SiH2(NHtBu)2 adsorbed on hydroxylated wurtzite ZnO(0001), with 5.6 bridging OH per nm², non-dissociative adsorption, θ = 0.69 nm⁻² by r²SCAN+rVV10 (remark: not checked against measurements; the slab has an unscreened polarization field; a bond of the surface opens) → adsorption energy (negative if bound) -2.19 eV
SiMe3Cl adsorbed on bare rutile GeO2(110), non-dissociative adsorption, θ = 0.93 nm⁻² by ωB97M-V//r²SCAN+rVV10 (remark: not checked against measurements; depends on the slab's thickness; at best metastable, as a reacted form is lower in r2SCAN+rVV10) → adsorption energy (negative if bound) -1.08 eV
SiH2Cl2 on Si-terminated C54 TiSi2(111) with a preadsorbed iodine density of 5.9 × 10¹⁴ atoms/cm², surface cell area 1.36 nm² by rev-vdW-DF2 (remark: this method missed its lab check on clean surfaces; the surface itself rearranges; the layer rearranges into a lower form than its reference) → adsorption energy (negative if bound) -0.40 eV
MoI4 on H-precovered Mo(110) (10.7 H/nm²), surface cell area 1.12 nm² by r²SCAN+rVV10//rev-vdW-DF2 (remark: the same calculation in rev-vdW-DF2 missed its lab check on clean surfaces; it may split as it lands) → adsorption energy (negative if bound) -5.86 eV
HNMe2 adsorbed on GaN(10-10), with one F on each top Ga and one H on each top N, non-dissociative adsorption, θ = 1.01 nm⁻² by HSE06-D3//r²SCAN+rVV10 (remark: not checked against measurements) → adsorption energy (negative if bound) -0.96 eV
SiMeCl3 adsorbed on bare monoclinic ZrO2(-111), non-dissociative adsorption, θ = 0.75 nm⁻² by RPBE-D3//r²SCAN+rVV10 (remark: not checked against measurements; at best metastable, as a reacted form is lower in r2SCAN+rVV10) → adsorption energy (negative if bound) -0.92 eV
AlH(CH3)2 adsorbed on Al-terminated γ-TiAl(110) precovered with 7.3 I per nm², 1.37 nm² cell by RPBE//rev-vdW-DF2 (remark: the same calculation in rev-vdW-DF2 missed its lab check on clean surfaces; the surface itself rearranges; the layer rearranges into a lower form than its reference; an adsorbed state may be short-lived; the layer has a lower arrangement that the search missed; the search may have missed a lower arrangement of the layer; may include a further rebuilding of the surface) → adsorption energy (negative if bound) -0.13 eV
MoCl5 on clean β-Si3N4(0001), non-dissociative adsorption, θ = 0.67 nm⁻² by r²SCAN+rVV10 (remark: not checked against measurements; partly dissociated, with a bond stretched by over 18%; the gap nearly closes, so it's sensitive to the cell and method; the surface is metastable, as it has a lower form; at best metastable, as a reacted form is lower in r2SCAN+rVV10) → adsorption energy (negative if bound) -3.42 eV
SiHCl3 adsorbed on Si-terminated PtSi(011) (axes b < a < c) precovered with 6.3 Cl per nm², 1.58 nm² cell by optB88-vdW//rev-vdW-DF2 (remark: the same calculation in rev-vdW-DF2 missed its lab check on clean surfaces) → adsorption energy (negative if bound) -0.45 eV, change in adsorption energy from the clean surface (positive if weaker) 0.04 eV
SiH4 on O-precovered Ru(10-15) (8.9 O/nm²), surface cell area 1.35 nm² by RPBE//rev-vdW-DF2 (remark: the same calculation in rev-vdW-DF2 missed its lab check on clean surfaces; the layer rearranges into a higher form than its reference, and a lower one may exist; it may split as it lands; the search may have missed a lower arrangement of the layer) → adsorption energy (negative if bound) -0.45 eV
Al(C2H5)3(ads) on (Al,Co)-terminated CoAl(110) with CH2CHCH2(ads) already present at 2.2 nm⁻², surface cell area 0.91 nm² by rev-vdW-DF2 (remark: this method missed its lab check on clean surfaces; an adsorbed state may be short-lived) → adsorption energy (negative if bound) -1.10 eV, change in adsorption energy from the clean surface (positive if weaker) 0.59 eV
EtOH adsorbed on hydroxylated MgO(111), with 13.1 bridging OH per nm², non-dissociative adsorption, θ = 1.09 nm⁻² by rev-vdW-DF2//r²SCAN+rVV10 (remark: not checked against measurements) → adsorption energy (negative if bound) -0.58 eV
SiH3N(CH3)2* on CsCl-structured RuSi(110), Ru/Si-terminated, precovered with 14.4 Si nm⁻², surface cell area 0.97 nm² by r²SCAN+rVV10//rev-vdW-DF2 (remark: the same calculation in rev-vdW-DF2 missed its lab check on clean surfaces) → adsorption energy (negative if bound) -0.72 eV
BH2F adsorbed on the Rh (100) facet by optB88-vdW//rev-vdW-DF2 (remark: the same calculation in rev-vdW-DF2 missed its lab check; some starts fell apart, so it may be short-lived) → adsorption energy (negative if bound) -0.14 eV, formation energy (against BH3(g), HF(g) and H2(g)) -1.59 eV
bare Ge(111)-(2×2) with adatoms and rest atoms, with adsorbed SiH2Cl2, non-dissociative adsorption, θ = 0.60 nm⁻² by RPBE-D3//r²SCAN+rVV10 (remark: the same calculation in r2SCAN+rVV10 missed its lab check; at best metastable, as a reacted form is lower in r2SCAN+rVV10) → adsorption energy (negative if bound) -0.38 eV
H2 adsorbed on Al/Cu-terminated η2-CuAl(001) (axes b < c < a) by optB88-vdW//rev-vdW-DF2 (remark: the same calculation in rev-vdW-DF2 missed its lab check) → adsorption energy (negative if bound) -0.06 eV
HCOOH on amorphous HfO2 (6.7 F per nm²), non-dissociative adsorption, θ = 0.84 nm⁻² by HSE06-D3//r²SCAN+rVV10 (remark: not checked against measurements; one small patch, and a learned potential made the glass; the surface is metastable, as it has a lower form; at best metastable, as a reacted form is lower in r2SCAN+rVV10; a bond of the surface opens) → adsorption energy (negative if bound) -1.55 eV
atomic I adsorbed on Si-terminated MnP-type RhSi(011) (axes b < a < c) precovered with 8.2 I per nm², surface cell area 1.58 nm² by RPBE//rev-vdW-DF2 (remark: the same calculation in rev-vdW-DF2 missed its lab check on clean surfaces; the layer rearranges into a higher form than its reference, and a lower one may exist) → adsorption energy (negative if bound) -0.26 eV, change in adsorption energy from the clean surface (positive if weaker) 1.65 eV
AlH(CH3)2 adsorbate on Al-terminated RuAl(100) bearing 5.6 Cl atoms nm⁻², surface cell area 1.07 nm² by r²SCAN+rVV10//rev-vdW-DF2 (remark: the same calculation in rev-vdW-DF2 missed its lab check on clean surfaces; the search may have missed a lower arrangement of the layer) → adsorption energy (negative if bound) -2.76 eV, change in adsorption energy from the clean surface (positive if weaker) -0.53 eV
HBr adsorbed on α-quartz SiO2(0001) with 9.7 F per nm², coverage 0.70 per nm², intact by ωB97M-V//r²SCAN+rVV10 (remark: not checked against measurements) → adsorption energy (negative if bound) -0.19 eV
MeOH adsorbed on hydroxylated tetragonal SrTiO3(001), SrO-ended, with 3.3 OH that bridge two Sr and 3.3 lattice OH per nm², non-dissociative adsorption, θ = 0.83 nm⁻² by RPBE-D3//r²SCAN+rVV10 (remark: not checked against measurements; the real surface's reconstruction is left out; the surface is metastable, as it has a lower form) → adsorption energy (negative if bound) -0.90 eV
HI adsorbed on an Ir(111) slab already carrying 2.5 Me-amd per nm², 1.61 nm² cell, Me-amd: N,N'-dimethylacetamidinate by optB88-vdW//rev-vdW-DF2 (remark: the same calculation in rev-vdW-DF2 missed its lab check on clean surfaces) → adsorption energy (negative if bound) -0.72 eV
SiHCl3 adsorbed on Ni-terminated δ-Ni2Si(100) (axes b < a < c) precovered with 2.9 PF3 per nm², 1.05 nm² cell by RPBE//rev-vdW-DF2 (remark: the same calculation in rev-vdW-DF2 missed its lab check on clean surfaces; the layer rearranges into a higher form than its reference, and a lower one may exist; an adsorbed state may be short-lived; it may split as it lands) → adsorption energy (negative if bound) 0.17 eV, change in adsorption energy from the clean surface (positive if weaker) 0.79 eV
HCOOH adsorbed on a bare GaAs(110) slab, non-dissociative adsorption, θ = 0.74 nm⁻² by ωB97M-V//r²SCAN+rVV10 (remark: the same calculation in r2SCAN+rVV10 missed its lab check) → adsorption energy (negative if bound) -0.91 eV